[RPBE] tetragonal TaSiAs (P4/nmm), (001)-oriented surface: ΔE_O (RPBE) = 1.63 eV, energy of adsorption of CO (GGA-RPBE) = -0.26 eV, difference in adsorption energy (O minus CO) calculated with the RPBE functional = 1.89 eV
[RPBE] HoMn6Ge6 (P6/mmm), (10-10) surface: ΔE_O (RPBE) = -0.85 eV, ΔE_N (RPBE) = -1.14 eV, difference in energy of adsorption (N minus O) at the GGA-RPBE level = -0.297 eV
[RPBE] orthorhombic Ce2CN3Cl (Cmmm), (201)-oriented surface: ΔE_O (RPBE) = 0.895 eV
[RPBE] tetragonal Sn2Cu2La (P4/nmm), (112)-oriented surface: ΔE_O (RPBE) = -0.61 eV, energy of adsorption of CO (GGA-RPBE) = -0.83 eV, difference in adsorption energy (O minus CO) calculated with the RPBE functional = 0.22 eV
[RPBE] tetragonal CoYAsO (P4/nmm), (114)-oriented surface: ΔE_O (RPBE) = -0.01 eV, ΔE_N (RPBE) = -0.09 eV, difference in energy of adsorption (N minus O) at the GGA-RPBE level = -0.079 eV
[RPBE] tetragonal Ta5Ge2As (I4/mcm), (001)-oriented surface, slab: large: ΔE_O (RPBE) = -1.364 eV
[RPBE] orthorhombic Ni2YSi (Pnma), (101)-oriented surface: ΔE_O (RPBE) = -1.43 eV
[RPBE] rhombohedral Co2Fe3 (R-3m), (11-20)-oriented surface, slab: large: ΔE_O (RPBE) = -0.532 eV
[RPBE] rhombohedral Ga3Co4Ge (R3), (21-31)-oriented surface: ΔE_O (RPBE) = 0.134 eV
[RPBE] monoclinic Rh3NdSb2 (C2/m) (remark: −0.03 eV on another face): ΔE_O (RPBE) = -0.60 eV
[RPBE] K3Ag3As2 (R-3m), (0001) surface (remark: relaxed again to a volume 15% larger than its try's): ΔE_O (RPBE) = 1.07 eV, energy of adsorption of CO (GGA-RPBE) = -0.19 eV, difference in adsorption energy (O minus CO) calculated with the RPBE functional = 1.25 eV
[RPBE] monoclinic AlRuCo4 (C2/m), (11-2)-oriented surface: ΔE_O (RPBE) = -0.243 eV
[RPBE] tetragonal AuPt (P4/nmm), (102)-oriented surface, slab: large: ΔE_O (RPBE) = 1.66 eV
[RPBE] orthorhombic NbSi (Cmcm), (112)-oriented surface, slab: large: ΔE_O (RPBE) = -1.361 eV
[RPBE] LaCu5Sn (Pnma), (001) surface, slab: large: ΔE_O (RPBE) = -1.74 eV
[RPBE] tetragonal Al4Mo2Tb (I4/mmm), (110)-oriented surface: ΔE_O (RPBE) = -1.521 eV
[RPBE] GdNiO3 (Pnma), (100) surface, slab: large: ΔE_O (RPBE) = 2.646 eV
[RPBE] Cu3Al (Pmmn) (remark: +0.07 eV on another face): ΔE_O (RPBE) = 0.29 eV
[RPBE] cubic ZnCu2Zr (Fm-3m), (110)-oriented surface: ΔE_O (RPBE) = -2.408 eV, energy of adsorption of OOH (GGA-RPBE) = 1.97 eV, difference in adsorption energy (O minus OOH) calculated with the RPBE functional = -4.38 eV
[RPBE] tetragonal SnIn2Pr (P4/mmm), (111)-oriented surface: ΔE_O (RPBE) = -0.24 eV, energy of adsorption of CO (GGA-RPBE) = -0.55 eV, difference in adsorption energy (O minus CO) calculated with the RPBE functional = 0.30 eV
[RPBE] cubic AlTa6Sb (Pm-3), (111)-oriented surface, slab: large: ΔE_O (RPBE) = -2.597 eV
[RPBE] orthorhombic Sn2Pt3Sb4 (Pbca), (010)-oriented surface, slab: large: ΔE_O (RPBE) = 0.86 eV
[RPBE] orthorhombic Fe14TiGe (Cmmm), (001)-oriented surface: ΔE_O (RPBE) = -0.841 eV
[RPBE] orthorhombic Ni5CaB2 (Immm): ΔE_O (RPBE) = -1.22 eV
[RPBE] tetragonal Al2ZnZr (P4/mmm), (111)-oriented surface: ΔE_O (RPBE) = -1.80 eV, energy of adsorption of CO (GGA-RPBE) = -1.29 eV, difference in adsorption energy (O minus CO) calculated with the RPBE functional = -0.51 eV
[RPBE] rhombohedral Zn16AuY2 (R3m), (0001)-oriented surface: ΔE_O (RPBE) = -0.97 eV, ΔE_C (RPBE) = 2.29 eV, difference in energy of adsorption (C minus O) at the GGA-RPBE level = 3.26 eV
[RPBE] tetragonal HgPt5P (P4/mmm): ΔE_O (RPBE) = 0.18 eV
[RPBE] InSn4Bi (C2/m), (111) surface: ΔE_O (RPBE) = 0.67 eV, energy of adsorption of CO (GGA-RPBE) = 0.02 eV, difference in adsorption energy (O minus CO) calculated with the RPBE functional = 0.66 eV
[RPBE] vasilite (Pd16S7), (111)-oriented surface: ΔE_O (RPBE) = 1.48 eV, ΔE_C (RPBE) = 3.12 eV, difference in energy of adsorption (C minus O) at the GGA-RPBE level = 1.637 eV
[RPBE] orthorhombic Fe5YB2 (Immm), (001)-oriented surface, slab: large: ΔE_O (RPBE) = -1.593 eV
[RPBE] Fe2Al3Si (P4mm), (110) surface: ΔE_O (RPBE) = -0.783 eV
[RPBE] monoclinic Sn2CuSb3 (Cc), (100)-oriented surface (remark: relaxed again to a volume 9% larger than its try's): ΔE_O (RPBE) = 0.751 eV, energy of adsorption of OOH (GGA-RPBE) = 3.22 eV, difference in adsorption energy (O minus OOH) calculated with the RPBE functional = -2.47 eV